Calculated properties

crystal, symmetry, case, experiment, method, work function Φ [eV]
Cu3N, Pm-3m, "(110) surface, ending in CuN over 2 Cu", Cu3N (Pm-3m): work function 5.06 eV, DFT-r2SCAN, 5.5
La2NiRhGe4 (011) surface, No. 38, "top layer La, then Ge and Ni", -, DFT-r2SCAN, 3.0
Y5AgTe4 (101) surface, No. 87, "top layer Y, then Te, Y and Ag", -, r²SCAN+rVV10, 3.2
LaMg2Al9 (0001) surface, No. 166, "top layer 3 Al, then LaAl2", -, DFT-r2SCAN, 4.1
Ta2PdS6, C2/m, "(40-1) surface, ending in S over S, Ta, S and Pd", -, r²SCAN+rVV10, 5.8
CrB-type HfNi (021) surface, -, "top layer Hf, then Hf", -, DFT-r2SCAN, 3.9
Ru2Pt3, R-3m, "(10-11) surface, ending in Pt over Ru, Pt and Ru", -, DFT-r2SCAN, 5.1
LaIr2GaP (112) surface, No. 129, "top layer P, then Ir", -, DFT-r2SCAN, 3.6
Y3Au2Al (103) surface, No. 123, "top layer Y3Au2Al, then Y3Au2Al", -, DFT-r2SCAN, 3.5
NiAl3, Pnma, "(110) surface, ending in NiAl over 2 Al", -, DFT-r2SCAN, 4.2
Ho2Ni2Pb (010) surface, No. 65, "top layer Pb, then Ho", -, DFT-r2SCAN, 4.5
Cu2ZnGaTe4 (110) surface, No. 121, "top layer Cu2Te2, then ZnGaTe2", -, r²SCAN+rVV10, 5.3